Calculated properties

Formula & Space group & Theory & Formation energy per atom [eV per atom] \\
\hline
bismuth(III) oxyiodide & R-3m & r2SCAN+rVV10 & -0.97 \\
Mg2ScTaO6 & R3 & r2SCAN+rVV10 & -3.30 \\
Ti2AlSi3 & Amm2 & r2SCAN & -0.55 \\
Cs$_{2}$Ag$_{2}$Cl & P4/mmm & r2SCAN+rVV10 & -0.81 \\
Cs$_{2}$ZrI$_{3}$Cl$_{3}$ & R3m & r2SCAN+rVV10 & -1.91 \\
Zn$_{2}$AlTaN$_{4}$ & I-4 & r2SCAN & -0.92 \\
Sc$_{3}$B$_{2}$NS & R3m & r2SCAN & -1.56 \\
WMn$_{2}$B$_{4}$ & Immm & r2SCAN & -0.39 \\